Relaxed structures from a DFT study of an N dangling bond (backed by two Ga and one Al) near the interface of Si3N4 on the polar faces of Al0.25Ga0.75N

They can include metastable forms and reference structures, such as a clean host or a free molecule. Learned potentials proposed many of the starting structures, and made any amorphous part.

A reaction's end (Al20Ga55H23N146Si50), relaxed in r2SCAN:
294
Lattice="11.4786 0 0 -0.4415 11.4701 0 -0.3003 -0.2072 23.7841" pbc="T T T"
H 7.26 10.304 0.002
N 10.192 1.202 0.463
N 0.043 6.629 0.545
N 9.168 4.414 0.68
N 6.983 1.978 0.784
N 3.823 2.703 0.839
N 0.743 3.52 0.837
N 6.081 5.018 0.781
N 2.119 8.894 0.843
N 10.557 9.676 0.818
N 4.304 11.07 0.775
N 1.631 0.412 0.944
N 8.304 7.363 0.93
N 5.219 8.038 0.95
N 3.095 5.796 0.95
N 7.463 10.412 0.988
Ga 8.737 2.495 1.235
Al 0.399 1.675 1.348
Ga 10.143 7.856 1.338
Al 9.244 10.964 1.3
Ga 6.535 0.27 1.416
Ga 3.355 0.882 1.439
Ga 5.678 3.175 1.41
Ga 10.947 4.871 1.401
Ga 1.789 7.044 1.38
Al 0.831 10.184 1.408
Ga 2.571 4.089 1.459
Ga 7.827 5.562 1.457
Al 4.752 6.26 1.464
Ga 6.978 8.626 1.542
Ga 3.887 9.333 1.511
N 8.785 2.513 3.247
N 9.221 10.935 3.223
N 0.353 1.751 3.266
N 10.96 4.843 3.312
N 10.099 7.838 3.295
N 0.855 10.072 3.321
N 6.523 0.201 3.366
N 3.486 0.949 3.385
N 5.655 3.314 3.363
N 2.57 4.051 3.406
N 7.818 5.542 3.376
N 4.817 6.321 3.383
N 1.732 7.109 3.376
N 3.888 9.32 3.433
N 6.945 8.608 3.45
Ga 1.678 0.441 3.918
Ga 10.092 1.238 3.936
Ga 6.995 2.007 3.93
Al 3.035 5.823 3.93
Ga 10.54 9.648 3.927
Ga 3.895 2.748 3.991
Ga 0.798 3.513 3.966
Ga 9.198 4.281 3.953
Al 6.081 5.05 3.981
Ga -0.037 6.605 3.994
Ga 8.328 7.339 3.979
Al 5.21 8.074 4.015
Al 2.129 8.854 4.001
Ga 7.452 10.431 3.966
Ga 4.341 11.142 4.037
N 1.689 0.457 5.891
N 10.093 1.224 5.89
N 6.984 1.954 5.901
N 3.89 2.746 5.932
N 0.77 3.54 5.92
N 9.249 4.296 5.902
N 6.102 5.038 5.864
N 2.993 5.84 5.854
N -0.035 6.555 5.944
N 8.332 7.356 5.914
N 5.188 8.126 5.895
N 2.158 8.849 5.901
N 10.531 9.649 5.879
N 7.418 10.452 5.918
N 4.366 11.127 5.987
Al 6.544 0.21 6.532
Ga 8.758 2.495 6.513
Ga 5.665 3.254 6.535
Ga 2.564 4.047 6.526
Al 10.979 4.798 6.524
Ga 7.87 5.553 6.499
Ga 4.77 6.316 6.52
Al 1.717 7.092 6.495
Ga 10.11 7.871 6.532
Ga 6.973 8.641 6.505
Al 3.889 9.363 6.524
Ga 9.207 10.914 6.541
Ga 3.448 0.96 6.565
Ga 0.38 1.734 6.558
Ga 0.826 10.143 6.551
N 6.534 0.213 8.435
N 10.989 4.788 8.419
N 7.824 5.551 8.434
N 1.723 7.094 8.383
N 6.943 8.623 8.448
N 3.919 9.327 8.414
N 3.419 0.999 8.527
N 0.415 1.698 8.529
N 8.755 2.5 8.454
N 5.628 3.281 8.493
N 2.608 4.003 8.486
N 4.825 6.313 8.478
N 10.104 7.909 8.473
N 0.843 10.19 8.523
N 9.209 10.913 8.493
Ga 9.197 4.309 9.03
Ga -0.041 6.6 9.028
Ga 8.313 7.357 9.015
Al 5.22 8.088 9.03
Ga 10.085 1.233 9.111
Ga 6.979 1.995 9.093
Al 3.896 2.754 9.104
Ga 0.839 3.514 9.134
Al 6.105 5.03 9.051
Ga 3.018 5.812 9.091
Ga 2.151 8.855 9.113
Ga 7.426 10.406 9.084
Ga 4.307 11.132 9.066
Al 1.715 0.451 9.171
Ga 10.556 9.691 9.19
N 6.127 5 10.944
N -0.019 6.641 10.95
N 8.342 7.38 10.923
N 5.209 8.087 10.916
N 3.901 2.763 11.003
N 9.192 4.312 10.952
N 2.963 5.84 11.037
N 7.429 10.41 11.045
N 4.261 11.048 11.006
N 1.685 0.453 11.096
N 10.067 1.295 11.054
N 7.038 1.98 11.063
N 0.816 3.494 11.133
N 2.178 8.805 11.08
N 10.556 9.754 11.209
Ga 10.965 4.866 11.527
Ga 6.463 0.166 11.589
Al 8.784 2.579 11.58
Ga 5.668 3.229 11.63
Ga 7.859 5.62 11.583
Ga 4.782 6.272 11.556
Ga 10.097 7.9 11.601
Ga 6.982 8.596 11.562
Al 3.927 9.267 11.607
Ga 3.474 0.968 11.712
Al 0.349 1.706 11.656
Al 1.669 7.07 11.676
Ga 2.603 4.056 11.782
Ga 9.129 11.025 11.757
Ga 0.942 10.116 11.868
H 0.222 1.511 13.233
H 3.723 1.126 13.29
N 6.092 0.01 13.42
N 8.94 2.948 13.385
N 6.978 8.284 13.45
N 10.791 5.203 13.453
N 8.072 5.772 13.498
N 5.006 6.113 13.452
N 1.393 7.152 13.547
N 9.991 7.819 13.494
N 4.057 8.695 13.555
N 5.575 3.145 13.724
N 2.952 4.277 13.654
N 9.021 -0.001 13.801
N 1.573 9.832 13.812
H 6.548 3.396 13.939
H -0.018 4.536 13.872
Si 9.145 4.568 13.936
H 4.259 9.63 13.949
Si 8.394 7.417 14.005
Si 5.488 7.621 14.042
Si -0.214 6.843 14.115
Si 4.555 4.659 14.209
H 0.44 2.655 14.293
Si 2.382 8.345 14.315
Si 5.603 1.346 14.445
H 9.321 10.974 14.353
Si 6.956 11.187 14.482
Si 8.837 1.724 14.564
N 0.55 3.391 15.004
N 7.259 1.388 15.142
Si 2.172 3.9 15.116
Si 0.896 10.608 15.104
N 1.527 0.811 15.367
N 10.67 10.655 15.526
N 9.199 4.324 15.604
N 3.371 2.742 15.705
N 8.465 7.86 15.712
N 4.657 0.469 15.767
N 10.093 1.841 15.766
N 5.688 7.658 15.754
N 6.587 10.181 15.785
N 4.71 4.841 15.941
N -0.383 6.796 15.867
Si 10.614 3.462 16.029
N 2.805 8.049 16.005
Si -0.099 0.816 16.128
Si 3.022 1.181 16.137
H 9.039 5.118 16.21
N 1.951 5.256 16.239
Si 7.035 8.593 16.29
Si 9.807 7.591 16.747
Si 4.369 7.933 16.746
N 1.284 10.03 16.746
Si 4.54 3.351 16.835
Si 5.267 10.87 16.775
H 6.429 2.077 16.924
Si 3.443 5.398 17.049
Si 0.504 5.755 16.999
Si -0.367 10.208 17.146
Si 2.507 9.17 17.449
N 4.243 9.58 17.382
N 11.074 4.215 17.469
N 5.701 2.378 17.579
H 6.807 6.072 17.733
N 2.589 1.355 17.784
N 10.301 8.925 17.788
N -0.143 0.327 17.855
N 9.401 6.438 17.94
N 4.052 6.704 17.948
N 6.851 0.131 18.025
N 7.09 8.777 18.002
N 3.493 4.009 18.051
H 2.028 0.62 18.187
N 0.619 6.747 18.435
H 8.738 2.151 18.503
Si 7.938 6.015 18.674
Si 7.376 10.372 18.722
Si 2.673 2.734 18.787
Si 10.061 3.896 18.91
Si 5.913 1.289 19.007
N 9.639 2.217 18.972
N 8.357 4.448 19.219
Si 10.582 6.511 19.214
N 2.106 8.853 19.187
Si 10.361 0.697 19.268
N 8.982 10.683 19.347
Si 10.119 9.308 19.494
Si 6.509 8.142 19.565
Si 4.276 6.285 19.67
N 4.982 -0.058 19.806
N 1.308 3.032 19.827
Si 1.61 7.273 19.795
N 10.937 4.982 19.934
N 3.823 2.294 19.961
N 5.42 4.904 20.019
N 2.57 5.866 20.133
N 7.519 6.902 20.124
N 4.9 7.935 20.107
N 6.407 2.486 20.234
N 9.936 7.773 20.154
N 6.647 9.771 20.166
Si 7.1 4.063 20.302
N 2.143 0.321 20.363
Si 1.723 10.066 20.434
Si 1.133 4.659 20.471
N -0.023 9.899 20.452
Si 3.775 0.739 20.648
Si 4.892 3.365 20.609
Si 4.797 9.751 20.651
Si 1.126 1.599 20.905
N 10.984 0.952 20.99
H -0.385 10.706 20.975
Si 8.74 7.434 21.318
N 0.717 7.378 21.425
H 0.175 8.241 21.381
N 3.152 9.871 21.525
Si 7.303 10.165 21.742
N 8.355 0.356 21.976
N 7.324 4.354 22.048
N 8.353 8.883 22.117
N 0.778 4.836 22.186
N 9.546 6.061 22.224
N 5.556 10.181 22.249
N 4.054 0.924 22.332
H 7.541 0.909 22.266
N 4.498 3.59 22.268
Si 9.804 1.287 22.36
N 1.655 2.292 22.399
N 10.1 3.062 22.375
H 5.218 6 22.386
H 6.066 7.294 22.404
Si -0.155 6.251 22.506
H 6.498 7.875 22.569
Si 8.945 4.433 22.692
Si 5.72 4.699 22.817
Si 4.059 10.82 22.808
Si 3.405 2.386 22.904
Si 0.365 3.358 22.897
H 1.9 8.666 23.606
H 10.182 9.439 23.577
H 7.967 7.253 23.701
H 4.939 7.888 23.715

A reaction's end (Al20Ga55H23N146Si50), relaxed in r2SCAN:
294
Lattice="11.4786 0 0 -0.4415 11.4701 0 -0.3003 -0.2072 23.7841" pbc="T T T"
H 7.283 10.307 0.019
N 10.199 1.202 0.474
N 0.046 6.633 0.537
N 9.177 4.409 0.679
N 6.992 1.98 0.781
N 3.834 2.715 0.834
N 0.753 3.524 0.836
N 6.095 5.025 0.771
N 2.126 8.9 0.846
N 10.566 9.683 0.819
N 4.306 11.078 0.774
N 1.637 0.419 0.942
N 8.309 7.371 0.92
N 5.257 8.041 0.928
N 3.106 5.803 0.961
N 7.472 10.422 1.004
Ga 8.743 2.498 1.24
Ga 10.145 7.859 1.329
Al 9.253 10.97 1.311
Ga 6.54 0.277 1.42
Ga 3.362 0.893 1.435
Al 0.407 1.681 1.352
Ga 5.691 3.188 1.398
Ga 10.955 4.874 1.397
Ga 7.84 5.573 1.446
Ga 1.792 7.05 1.378
Al 0.842 10.191 1.414
Ga 2.581 4.094 1.461
Al 4.771 6.268 1.461
Ga 3.906 9.329 1.495
Ga 6.996 8.633 1.55
N 8.792 2.516 3.25
N 9.23 10.938 3.23
N 0.36 1.756 3.268
N 10.967 4.846 3.31
N 10.106 7.843 3.29
N 0.863 10.078 3.323
N 6.529 0.206 3.368
N 3.493 0.954 3.381
N 5.664 3.321 3.356
N 2.578 4.054 3.407
N 7.828 5.547 3.369
N 4.828 6.328 3.378
N 1.738 7.113 3.373
N 3.9 9.32 3.421
N 6.954 8.615 3.457
Ga 1.686 0.447 3.919
Ga 10.1 1.243 3.939
Ga 7 2.013 3.929
Al 3.044 5.828 3.925
Ga 10.549 9.65 3.929
Ga 3.905 2.753 3.989
Ga 0.806 3.518 3.966
Ga 9.205 4.286 3.95
Al 6.091 5.055 3.976
Ga -0.031 6.609 3.991
Ga 8.337 7.342 3.978
Al 5.22 8.079 4.015
Al 2.139 8.857 3.995
Ga 7.459 10.436 3.969
Ga 4.346 11.144 4.032
N 1.695 0.461 5.891
N 10.099 1.228 5.892
N 6.99 1.958 5.9
N 3.897 2.751 5.93
N 0.776 3.544 5.92
N 9.255 4.299 5.9
N 6.109 5.042 5.86
N 3 5.844 5.85
N -0.029 6.558 5.941
N 8.339 7.36 5.914
N 5.193 8.129 5.894
N 2.166 8.853 5.897
N 10.538 9.652 5.88
N 7.424 10.457 5.921
N 4.371 11.13 5.984
Al 6.549 0.213 6.531
Ga 8.763 2.499 6.512
Ga 5.671 3.258 6.534
Ga 2.571 4.051 6.524
Al 10.984 4.802 6.523
Ga 7.876 5.557 6.497
Ga 4.776 6.319 6.518
Al 1.723 7.096 6.492
Ga 10.116 7.874 6.532
Ga 6.979 8.644 6.504
Al 3.895 9.366 6.523
Ga 0.834 10.146 6.549
Ga 9.213 10.916 6.542
Ga 3.455 0.964 6.563
Ga 0.386 1.738 6.558
N 6.538 0.216 8.434
N 10.993 4.79 8.418
N 7.828 5.553 8.432
N 1.727 7.096 8.381
N 6.947 8.625 8.447
N 3.923 9.33 8.412
N 3.423 1.002 8.525
N 0.419 1.7 8.529
N 8.759 2.502 8.454
N 5.632 3.284 8.492
N 2.612 4.006 8.484
N 4.829 6.315 8.476
N 10.108 7.911 8.473
N 0.848 10.192 8.522
N 9.213 10.915 8.493
Ga 9.2 4.312 9.029
Ga -0.037 6.603 9.027
Ga 8.316 7.359 9.015
Al 5.223 8.091 9.028
Ga 10.089 1.235 9.11
Ga 6.981 1.998 9.092
Al 3.9 2.757 9.103
Ga 0.842 3.517 9.133
Al 6.108 5.032 9.05
Ga 3.022 5.815 9.09
Ga 2.155 8.858 9.113
Ga 7.429 10.408 9.084
Ga 4.31 11.135 9.065
Al 1.719 0.454 9.17
Ga 10.561 9.694 9.19
N 6.128 5.002 10.944
N -0.017 6.643 10.949
N 8.343 7.382 10.923
N 5.21 8.087 10.915
N 3.903 2.765 11.003
N 9.194 4.313 10.952
N 2.964 5.842 11.037
N 7.431 10.411 11.045
N 4.263 11.05 11.006
N 1.688 0.455 11.095
N 10.069 1.296 11.055
N 7.04 1.981 11.063
N 0.818 3.495 11.133
N 2.179 8.807 11.08
N 10.558 9.756 11.208
Ga 10.966 4.867 11.527
Ga 6.465 0.167 11.589
Al 8.786 2.579 11.579
Ga 5.67 3.23 11.631
Ga 7.86 5.621 11.582
Ga 4.783 6.273 11.556
Ga 10.098 7.902 11.601
Ga 6.982 8.597 11.562
Al 3.928 9.268 11.606
Ga 3.476 0.97 11.711
Al 0.352 1.707 11.655
Al 1.669 7.071 11.676
Ga 2.603 4.058 11.783
Ga 9.131 11.026 11.757
Ga 0.943 10.118 11.868
H 0.226 1.508 13.232
H 3.726 1.128 13.289
N 6.091 0.009 13.42
N 8.94 2.946 13.386
N 6.976 8.285 13.449
N 10.79 5.203 13.452
N 8.071 5.772 13.497
N 5.004 6.112 13.453
N 1.391 7.153 13.547
N 9.988 7.82 13.494
N 4.054 8.695 13.555
N 5.573 3.145 13.726
N 2.949 4.278 13.657
N 9.019 -0.002 13.802
N 1.571 9.834 13.814
H 6.545 3.395 13.943
H -0.019 4.537 13.872
Si 9.144 4.567 13.934
H 4.258 9.63 13.949
Si 8.391 7.418 14.005
Si 5.485 7.621 14.042
Si -0.218 6.843 14.114
Si 4.552 4.658 14.211
H 0.439 2.652 14.293
Si 2.379 8.345 14.315
Si 5.6 1.344 14.445
H 9.319 10.972 14.353
Si 6.954 11.185 14.483
Si 8.835 1.723 14.565
N 0.547 3.39 15.002
N 7.256 1.387 15.143
Si 2.168 3.9 15.119
Si 0.891 10.607 15.107
N 1.521 0.808 15.377
N 10.665 10.651 15.53
N 9.197 4.322 15.602
N 3.366 2.74 15.706
N 8.46 7.859 15.712
N 4.654 0.466 15.768
N 10.09 1.838 15.769
N 5.684 7.657 15.753
N 6.584 10.179 15.787
N 4.705 4.839 15.943
N -0.39 6.793 15.866
Si 10.611 3.459 16.026
N 2.802 8.048 16.005
Si -0.105 0.81 16.135
Si 3.019 1.18 16.143
H 9.038 5.116 16.209
N 1.944 5.255 16.245
Si 7.031 8.591 16.294
Si 9.799 7.586 16.747
Si 4.366 7.931 16.746
N 1.278 10.024 16.748
Si 4.536 3.348 16.837
Si 5.264 10.866 16.776
H 6.422 2.069 16.921
Si 0.492 5.754 17.002
Si 3.438 5.395 17.052
Si -0.373 10.2 17.149
Si 2.503 9.168 17.449
N 4.239 9.578 17.384
N 11.068 4.211 17.467
N 5.696 2.37 17.578
H 6.802 6.047 17.692
N 2.593 1.354 17.792
N 10.291 8.919 17.791
N -0.15 0.317 17.861
N 9.389 6.435 17.939
N 4.049 6.704 17.949
N 6.852 0.124 18.029
N 7.08 8.769 18.007
N 3.49 4.006 18.052
H 2.032 0.619 18.194
N 0.593 6.752 18.435
H 8.75 2.137 18.485
Si 7.919 5.992 18.647
Si 7.369 10.363 18.733
Si 2.664 2.737 18.793
Si 10.056 3.887 18.905
Si 5.917 1.281 19.006
N 9.637 2.207 18.979
N 8.348 4.429 19.194
Si 10.558 6.514 19.223
N 2.1 8.851 19.185
Si 10.357 0.687 19.276
N 8.973 10.674 19.361
Si 10.103 9.299 19.493
Si 6.496 8.128 19.57
Si 4.268 6.281 19.67
N 4.976 -0.052 19.806
N 1.284 3.03 19.817
Si 1.594 7.269 19.783
N 10.921 4.981 19.931
N 3.795 2.314 19.992
N 5.419 4.909 20.018
N 2.55 5.856 20.108
N 7.491 6.862 20.102
N 4.887 7.93 20.117
N 6.39 2.481 20.229
N 9.889 7.775 20.168
N 6.636 9.758 20.172
Si 7.108 4.044 20.294
N 2.135 0.323 20.362
N -0.033 9.892 20.448
Si 1.712 10.069 20.429
Si 1.118 4.657 20.462
Si 4.887 3.378 20.612
Si 4.781 9.748 20.65
Si 3.768 0.747 20.651
Si 1.122 1.602 20.906
N 10.983 0.938 20.997
H -0.393 10.704 20.965
Si 8.688 7.376 21.322
N 0.687 7.369 21.399
H 0.146 8.233 21.358
N 3.136 9.891 21.52
Si 7.258 10.098 21.771
N 8.365 0.287 22.015
N 7.353 4.311 22.034
N 0.776 4.835 22.18
N 9.543 6.033 22.216
N 8.202 8.75 22.177
N 4.071 0.947 22.331
N 4.508 3.657 22.272
H 3.388 7.516 22.333
N 5.527 10.151 22.258
H 7.562 0.831 22.355
Si 9.806 1.259 22.373
N 1.668 2.301 22.393
N 10.112 3.039 22.378
H 5.519 6.142 22.396
Si -0.166 6.246 22.496
Si 8.96 4.405 22.688
H 3.239 6.871 22.676
Si 5.776 4.749 22.801
Si 4.048 10.833 22.808
Si 3.423 2.418 22.897
Si 0.372 3.355 22.896
H 1.9 8.672 23.609
H 10.216 9.453 23.579
H 7.948 7.324 23.693
H 4.983 7.884 23.692

A reaction's end (Al20Ga55H23N146Si50), relaxed in r2SCAN:
294
Lattice="11.4786 0 0 -0.4415 11.4701 0 -0.3003 -0.2072 23.7841" pbc="T T T"
H 7.301 10.309 0.019
N 10.215 1.205 0.474
N 0.062 6.635 0.537
N 9.193 4.411 0.679
N 7.008 1.982 0.781
N 3.85 2.718 0.834
N 0.769 3.527 0.837
N 6.111 5.027 0.771
N 2.142 8.903 0.847
N 10.582 9.685 0.819
N 4.321 11.081 0.774
N 1.654 0.421 0.943
N 8.325 7.374 0.92
N 5.273 8.044 0.929
N 3.122 5.805 0.961
N 7.489 10.424 1.004
Ga 8.759 2.501 1.241
Ga 10.161 7.861 1.329
Al 9.269 10.973 1.311
Ga 6.555 0.279 1.419
Ga 3.378 0.896 1.435
Al 0.423 1.683 1.352
Ga 5.707 3.19 1.398
Ga 10.97 4.876 1.398
Ga 7.856 5.575 1.446
Ga 1.808 7.052 1.378
Al 0.858 10.193 1.414
Ga 2.597 4.096 1.461
Al 4.787 6.27 1.461
Ga 3.923 9.331 1.495
Ga 7.012 8.636 1.551
N 9.246 10.941 3.23
N 0.376 1.758 3.268
N 8.808 2.518 3.25
N 10.983 4.849 3.31
N 10.122 7.845 3.29
N 0.879 10.08 3.324
N 6.546 0.208 3.368
N 3.509 0.957 3.382
N 5.68 3.323 3.357
N 2.594 4.057 3.407
N 7.844 5.55 3.369
N 4.844 6.33 3.379
N 1.754 7.115 3.373
N 3.916 9.323 3.421
N 6.97 8.616 3.457
Ga 1.702 0.449 3.919
Ga 10.116 1.245 3.94
Ga 7.016 2.015 3.93
Al 3.06 5.83 3.925
Ga 10.565 9.652 3.929
Ga 3.921 2.755 3.989
Ga 0.822 3.52 3.966
Ga 9.221 4.288 3.95
Al 6.107 5.057 3.976
Ga -0.015 6.612 3.991
Ga 8.353 7.345 3.978
Al 5.236 8.081 4.015
Al 2.155 8.86 3.996
Ga 7.475 10.438 3.969
Ga 4.362 11.146 4.032
N 1.711 0.463 5.891
N 10.115 1.23 5.893
N 7.005 1.96 5.901
N 3.913 2.752 5.93
N 0.792 3.546 5.92
N 9.271 4.302 5.9
N 6.125 5.044 5.86
N 3.016 5.846 5.85
N -0.013 6.56 5.942
N 8.354 7.362 5.914
N 5.209 8.132 5.894
N 2.181 8.855 5.897
N 10.553 9.654 5.88
N 7.44 10.459 5.921
N 4.387 11.132 5.984
Al 6.565 0.216 6.531
Ga 8.779 2.501 6.512
Ga 5.687 3.26 6.534
Ga 2.587 4.053 6.523
Al 11 4.804 6.523
Ga 7.892 5.559 6.498
Ga 4.792 6.322 6.518
Al 1.739 7.098 6.492
Ga 10.131 7.876 6.532
Ga 6.995 8.646 6.504
Al 3.91 9.368 6.524
Ga 0.849 10.148 6.549
Ga 9.229 10.919 6.542
Ga 3.471 0.966 6.563
Ga 0.402 1.74 6.558
N 6.553 0.218 8.435
N 11.009 4.793 8.418
N 7.844 5.555 8.433
N 1.743 7.098 8.381
N 6.962 8.628 8.448
N 3.939 9.332 8.413
N 3.439 1.004 8.526
N 0.434 1.702 8.529
N 8.774 2.504 8.454
N 5.648 3.286 8.492
N 2.628 4.008 8.484
N 4.844 6.317 8.476
N 10.124 7.913 8.473
N 0.863 10.194 8.522
N 9.229 10.917 8.493
Ga 9.216 4.314 9.029
Ga -0.022 6.605 9.027
Ga 8.332 7.362 9.014
Al 5.239 8.093 9.029
Ga 10.104 1.238 9.111
Ga 6.998 2 9.093
Al 3.915 2.759 9.103
Ga 0.858 3.519 9.133
Al 6.124 5.035 9.05
Ga 3.038 5.817 9.09
Ga 2.17 8.86 9.113
Ga 7.445 10.411 9.084
Ga 4.326 11.137 9.065
Al 1.735 0.456 9.17
Ga 10.576 9.696 9.19
N 6.144 5.004 10.944
N -0.002 6.645 10.949
N 8.359 7.384 10.922
N 5.226 8.09 10.915
N 3.918 2.767 11.003
N 9.209 4.315 10.952
N 2.98 5.844 11.037
N 7.446 10.414 11.045
N 4.278 11.052 11.005
N 1.703 0.457 11.095
N 10.084 1.298 11.055
N 7.055 1.983 11.064
N 0.833 3.497 11.133
N 2.195 8.809 11.08
N 10.574 9.758 11.209
Ga 10.982 4.869 11.527
Ga 6.48 0.17 11.589
Al 8.802 2.582 11.579
Ga 5.685 3.232 11.631
Ga 7.876 5.623 11.582
Ga 4.798 6.275 11.555
Ga 10.113 7.904 11.601
Ga 6.998 8.599 11.562
Al 3.943 9.27 11.606
Ga 3.492 0.972 11.711
Al 0.367 1.709 11.655
Al 1.685 7.073 11.676
Ga 2.619 4.06 11.783
Ga 9.146 11.028 11.757
Ga 0.959 10.12 11.868
H 0.242 1.511 13.232
H 3.74 1.129 13.29
N 6.106 0.011 13.42
N 8.955 2.949 13.385
N 6.992 8.287 13.448
N 10.806 5.205 13.452
N 8.087 5.774 13.497
N 5.02 6.114 13.453
N 1.406 7.155 13.547
N 10.004 7.822 13.494
N 4.07 8.698 13.555
N 5.589 3.147 13.726
N 2.965 4.28 13.657
N 9.035 0 13.802
N 1.587 9.836 13.814
H 6.561 3.397 13.943
H -0.004 4.539 13.872
Si 9.159 4.57 13.934
H 4.274 9.632 13.949
Si 8.407 7.42 14.004
Si 5.501 7.623 14.042
Si -0.202 6.846 14.114
Si 4.568 4.661 14.211
H 0.455 2.654 14.293
Si 2.395 8.348 14.314
Si 5.615 1.346 14.444
H 9.334 10.976 14.354
Si 6.969 11.187 14.483
Si 8.85 1.725 14.565
N 0.562 3.392 15.002
N 7.271 1.389 15.143
Si 2.184 3.902 15.119
Si 0.907 10.609 15.107
N 1.537 0.811 15.376
N 10.681 10.654 15.53
N 9.212 4.324 15.602
N 3.382 2.743 15.706
N 8.475 7.862 15.711
N 4.67 0.468 15.768
N 10.105 1.84 15.769
N 5.7 7.66 15.753
N 6.6 10.181 15.787
N 4.72 4.841 15.943
N -0.374 6.796 15.866
Si 10.627 3.461 16.026
N 2.818 8.051 16.004
Si -0.089 0.813 16.135
Si 3.035 1.182 16.142
H 9.053 5.118 16.208
N 1.96 5.257 16.245
Si 7.047 8.593 16.294
Si 9.815 7.589 16.747
Si 4.382 7.933 16.746
N 1.294 10.027 16.748
Si 4.551 3.35 16.837
Si 5.28 10.869 16.776
H 6.437 2.072 16.921
Si 0.508 5.756 17.001
Si 3.454 5.398 17.052
Si -0.357 10.203 17.15
Si 2.519 9.17 17.449
N 4.255 9.581 17.384
N 11.084 4.213 17.467
N 5.711 2.373 17.578
H 6.817 6.049 17.692
N 2.609 1.356 17.791
N 10.307 8.922 17.79
N -0.134 0.32 17.86
N 9.405 6.438 17.939
N 4.066 6.706 17.949
N 6.867 0.126 18.029
N 7.096 8.772 18.007
N 3.506 4.008 18.052
H 2.049 0.62 18.195
N 0.609 6.754 18.435
H 8.762 2.14 18.492
Si 7.935 5.995 18.647
Si 7.384 10.365 18.733
Si 2.68 2.739 18.793
Si 10.072 3.89 18.905
Si 5.932 1.284 19.005
N 9.653 2.209 18.979
N 8.364 4.431 19.193
Si 10.574 6.517 19.223
N 2.116 8.853 19.185
Si 10.374 0.689 19.276
N 8.989 10.677 19.361
Si 10.119 9.301 19.493
Si 6.512 8.13 19.57
Si 4.283 6.283 19.67
N 4.991 -0.05 19.806
N 1.3 3.032 19.818
Si 1.609 7.271 19.783
N 10.937 4.983 19.931
N 3.811 2.316 19.991
N 5.435 4.911 20.018
N 2.566 5.859 20.108
N 7.506 6.865 20.102
N 4.903 7.933 20.117
N 6.406 2.483 20.228
N 9.904 7.777 20.167
N 6.652 9.761 20.171
Si 7.123 4.047 20.294
N 2.152 0.325 20.363
N -0.018 9.893 20.448
Si 1.727 10.07 20.429
Si 1.133 4.659 20.462
Si 4.903 3.381 20.612
Si 4.796 9.75 20.65
Si 3.785 0.749 20.651
Si 1.138 1.604 20.907
N 10.999 0.941 20.997
H -0.378 10.706 20.965
Si 8.703 7.378 21.322
N 0.704 7.371 21.399
H 0.162 8.234 21.357
N 3.152 9.893 21.52
Si 7.273 10.1 21.771
N 8.381 0.289 22.016
N 7.369 4.313 22.034
N 0.791 4.837 22.181
N 9.559 6.035 22.217
N 8.217 8.752 22.177
N 4.087 0.949 22.331
N 4.524 3.659 22.272
H 3.406 7.52 22.336
N 5.543 10.154 22.258
H 7.578 0.832 22.357
Si 9.822 1.262 22.373
N 1.683 2.303 22.393
N 10.128 3.042 22.378
H 5.535 6.144 22.396
Si -0.15 6.248 22.496
Si 8.976 4.407 22.688
H 3.26 6.878 22.686
Si 5.793 4.751 22.801
Si 4.064 10.835 22.808
Si 3.439 2.421 22.897
Si 0.389 3.357 22.897
H 1.916 8.675 23.61
H 10.232 9.456 23.578
H 7.964 7.326 23.693
H 5 7.886 23.693
